Computed values

At the r2SCAN+rVV10 level, a film of hexagonal Zr₂InN (0001) on orthorhombic SrSnO₃ (001) (remark: this method failed a lab check: work of separation) shows a W_sep of 4.49 J/m2. According to r2SCAN+rVV10, a film of cubic LiF (100) on cubic Li₂AgSb (100) has a W_sep of 0.446 J/m2, a minimum atom–atom distance between film and substrate of 1.82 angstrom and an interface dipole of -0.751 eV. According to r2SCAN+rVV10, P63/mmc TaS2(0001) on P4/mmm TiAl(101) has a W_sep of 2.32 J/m2, a minimum atom–atom distance between film and substrate of 2.37 angstrom and an interfacial contact potential of 1.69 eV. At the r2SCAN+rVV10 level, P21/c Pd7Se2(001) on R-3m Sb(0001) shows a W_sep of 1.65 J/m2, a minimum atom–atom distance between film and substrate of 2.58 angstrom and an interfacial contact potential of 0.709 eV. At the r2SCAN+rVV10 level, a film of trigonal MgI₂ (0001) on orthorhombic Ag₂BaSnS₄ (100) shows a W_sep of 0.181 J/m2, a minimum atom–atom distance between film and substrate of 3.74 angstrom and an interface dipole of -0.263 eV. According to r2SCAN+rVV10, a film of monoclinic Bi₂In₄S₉ (100) on tetragonal BaTiO₃ (100) has a W_sep of 0.461 J/m2, a minimum atom–atom distance between film and substrate of 2.23 angstrom and an interface dipole of 1.53 eV. According to r2SCAN+rVV10, a film of cubic KBr (100) on rhombohedral GeTe (112̄0) has a W_sep of 0.210 J/m2, a minimum atom–atom distance between film and substrate of 3.26 angstrom and an interface dipole of -0.534 eV. At the r2SCAN+rVV10 level, a film of cubic NdMg₂ (111) on trigonal CaMg₂N₂ (0001) (remark: this method failed a lab check: work of separation) shows a W_sep of 1.36 J/m2. According to r2SCAN+rVV10, a film of tetragonal SnO₂ (110) on cubic MgSe₂ (100) has a W_sep of 1.33 J/m2, a minimum atom–atom distance between film and substrate of 2.01 angstrom and an interface dipole of 0.422 eV. At the r2SCAN+rVV10 level, Pca21 HfO2(110) on P21/m HfS3(001) shows a W_sep of 0.617 J/m2, a minimum atom–atom distance between film and substrate of 2.88 angstrom and an interface dipole of 0.605 eV. At the r2SCAN+rVV10 level, a film of tetragonal MgF₂ (100) on hexagonal BeO (112̄0) shows a W_sep of 1.20 J/m2, a minimum atom–atom distance between film and substrate of 1.63 angstrom and an interface dipole of 0.790 eV. According to r2SCAN+rVV10, a film of cubic MgO (100) on tetragonal CsAgO (110) has a W_sep of 0.391 J/m2, a minimum atom–atom distance between film and substrate of 2.28 angstrom and an interface dipole of 1.81 eV.